SCAN+rVV10 run on Be2Sn2P2BiSb (P1, no. 1) (remark: doubtful: it includes the strain energy of another functional's geometry) finished: BeSnPBi–BeSnPSb mixing energy (Cc endmembers as reference) = 1.416 meV atom⁻¹